otherwise H-passivated (110) surface of Si, band of the Si-H stretch of SiH bonded to three Si (2 modes per cell) at the reacting site before the step SiH3* → SiH* + H2(g) (at two bonded surface atoms (Ge-SiH3 and Ge-H)), 1.3 nm² cell / PBEsol (remark: not checked against measurements) / IR band intensity per simulation cell (electric field along the surface normal) 13 km/mol
α-cristobalite SiO2(101) with 4.9 single silanols per nm², band of the Si-O stretch of OH bonded to Si (mixed with the motion of the slab's own bonds; 2 modes per cell) at the reacting site after the step O-H* + HfBr4 → O-HfBr3* + HBr, 1.6 nm² cell / PBEsol (remark: not checked against measurements; the product may have lower forms) / IR band intensity per simulation cell (electric field along the surface normal) 38 km/mol